DFT results

compound & case & functional & remark & BE(Al 2p3/2) relative to E$_{vac}$ of the surface prior to adsorption (single-line experimental calibration) [eV] \\
\hline
amorphous Al$_{2}$O$_{3}$ with a surface fluorine density of 7.2 nm⁻² & surface Al atom (bonded to F and 3 O; 1.6 Å below the adsorbate-free surface's top heavy atom) beside intact adsorbed AlMe2Cl, at a coverage of 0.90/nm² & PBEsol ΔSCF on r2SCAN+rVV10 geometries & its lab check passed, but had no case like this; one small patch, and a learned potential made the glass; the surface is metastable, as it has a lower form; its calibration, in a metal, may not carry over; a bond of the surface opens & 80.79 \\